First-principles data

Task: estimate the r2SCAN meta-GGA result for Nd₃CuSiS₇ in P6₃ (absolute temperature 600 K).
Answer: percentage ratio of third-order to harmonic forces under classical thermal sampling 24, four-phonon scattering as a percentage of all scattering of heat-carrying phonons 9 and tunnelling contribution as a percentage of thermal conductivity 16

Q: What does r2SCAN+rVV10 give for PSe in P2₁/c (absolute temperature 300 K)?
A: The percentage ratio of third-order to harmonic forces under classical thermal sampling is 15, the four-phonon scattering as a percentage of all scattering of heat-carrying phonons is 15 and the tunnelling contribution as a percentage of thermal conductivity is 14.